Simulation summary

According to derived from displacements and Berry phases for the dielectric response (r2SCAN+U), CoSnNb<sub>2</sub>O<sub>8</sub> (C2/m) has a lowest polar vibration of 69 cm⁻¹.